Simulation summary

Zr(CH3)CpCl2 adsorbed on Al-terminated D023-ZrAl3(110) | rev-vdW-DF2 | max. Zr-Cl bond length (adsorbate): 2.67 Å